Computed values

crystal & symmetry & case & theory & remark & result \\
\hline
aqueous conversion of [Sc(C2HO4)(H2O)5]²⁺ (distorted pentagonal bipyramidal, singlet, ligand bound by 2 carboxyl O, protonated at carboxyl O) to [Sc(C2HO4)(H2O)7]²⁺ (dodecahedral, singlet, ligand bound by 1 carboxyl O, protonated at carboxyl O) & - & balanced by liquid water; ligand, in any protonation state: oxalate & r2SCAN-D4/SMD//B3LYP-D4 with no outer waters & not checked against measurements & standard Gibbs free energy change at 25 °C 30.2 kJ mol⁻¹ \\
interstitial H in amorphous In2O3 (in cells of 150 atoms) & - & 150-atom cell, configuration 3, Fermi energy at the conduction band edge, ½H$_2$ reference & r²SCAN & a learned potential made the glass; not checked against measurements & lowest defect formation energy over all sites, charge state +1 -1.77 eV; defect formation energy at the lowest-energy site (q = -1, only the hydride counted for q = -1) 1.57 eV \\
titanium carbosilicide (Ti$_3$SiC$_2$) & P6$_3$/mmc, #194 & Mo$_\text{Si}$ & r²SCAN & - & partial charge on molybdenum from Bader analysis -0.55 e; Mo magnetic moment 0.03 μ_B; relaxation volume 4.9 Å3; d$_{min}$(Mo-Ti) 2.74 angstrom; d$_{min}$(Mo-Si) 2.83 angstrom \\
amorphous InGaZnO4 (cooled at 3 K/ps) & - & In atom (with a share of the trapped electrons; neighbours O at 2.14, 2.22 and 2.29 Å; nearest metal In at 2.98 Å; 1.41 Å from the defect) at an O vacancy (charge 0; the missing O was bonded to 2 In and 1 Ga; nearest metals In at 1.4 Å, In at 2.3 Å, Ga at 2.4 Å, In at 3.1 Å and Zn at 3.2 Å) & LAK on r2SCAN geometries & such values missed their lab check, which had only other elements; a learned potential made the glass & ¹¹⁵In nuclear quadrupole coupling constant (C_Q) 319 MHz; EFG asymmetry parameter η 0.40 \\
H$_2$ dissociation (H$_2$* → 2 H*) on Mo(321) with 2.7 preadsorbed CH$_2$CHCH$_2$ per nm² & - & in-plane cell area 1.11 nm² & optB88-vdW//rev-vdW-DF2 & not checked against measurements & ΔE$_r$ (each adsorbed species calculated separately) -1.11 eV \\
a-Ga-Zn-O (cation ratio Ga:Zn = 1:1) & - & Ga atom (bonded to 4 O; 1.98 Å from the defect) at an O vacancy (charge 0; the missing O was bonded to 2 Ga and 1 Zn; nearest metals Ga at 1.4 Å, Zn at 1.8 Å, Ga at 2.0 Å, Zn at 3.1 Å and Zn at 3.2 Å) & r²SCAN & such values missed their lab check; a learned potential made the glass & NQCC C_Q for Ga-71 29.4 MHz; EFG asymmetry parameter η 0.62 \\
wurtzite GaN doped with 33.3% Lu on the cation sites & - & (0001)-oriented film at -1% epitaxial strain, biaxial, one Ga$_{32}$Lu$_{16}$N$_{48}$ special quasirandom structure, uniform switching through the hexagonal layered (h-BN-type) phase & r2SCAN+rVV10 & this method missed its lab check; real films switch at far lower fields & forward intrinsic coercive field (maximum-slope estimate from the switching path) 31.8 MV/cm; E$_c$ (intrinsic, max. path slope, backward) 32.0 MV/cm \\
zirconium(IV) carbide (ZrC) & Fm$\bar{3}$m, #225 & vacancy-assisted molybdenum migration, Zr sublattice, paired with V_Zr, rich limits at the elemental references or the onset of spontaneous vacancy formation, other compounds not considered & r²SCAN & this method missed its lab check; a lower path may be missing; diffusion in real samples may be far faster & activation energy of diffusion with equilibrium vacancies, Zr-rich 12.09 eV; activation energy of diffusion with equilibrium vacancies, C-rich 10.95 eV \\